SevenNet-0 (machine-learned potential) predicts that Mg2PtSn in P63/mmc has a c44 of 23.41 GPa, a ν_VRH of 0.391, a longitudinal sound speed in the polycrystalline material of 4.110 km s⁻¹, an aggregate shear-wave velocity VS of 1.736 km s⁻¹ and a Debye temperature from elastic constants of 216.0 K.

PBEsol gives AlTiMg2 in P4/mmm a density of states N(E) averaged over approximately EF ± 0.2 eV of 0.586 states/eV per atom, a mean Fermi speed of 3.752 10⁵ m/s, a Hill shear modulus of 46.88 GPa, a Hill-averaged Young's modulus of 115.7 GPa, a c11 of 104.5 GPa and a c12 of 71.78 GPa.

SevenNet-l3i5 (machine-learned potential) gives B2NP in I-42d a cell volume per atom of 9 Å³ per atom.

r²SCAN predicts that AlGa3PN3 in Pm (uniaxially strained by +1.6% along [100], zero transverse strain) has a ⟨dNN⟩ of 2.003 angstrom, a minimum first-shell distance around P of 2.217 angstrom and a distance from P to its farthest first-shell neighbor of 2.293 angstrom.

OFR2 gives VNbN2 in Imm2 (remark: doubtful: it includes the strain energy of another functional's geometry) a formation enthalpy of -1.4 eV atom⁻¹.

LDA predicts that Ba2ScHfO6 in Fm-3m has a formation enthalpy of -3.4 eV atom⁻¹.

GFN1-xTB (tight binding) gives Ga4AlP5 in I-4m2 a Hill shear modulus of 38.71 GPa, a Hill-averaged Young's modulus of 97.80 GPa, a c11 of 127.6 GPa, a c12 of 28.50 GPa, a c13 of 51.06 GPa and a c33 of 103.7 GPa.

PET-OMat-S (machine-learned potential) predicts that Pt2CaB2C in I4/mmm has a lowest q = 0 optical phonon frequency ν_opt (minus sign if imaginary) of 88.75 1/cm.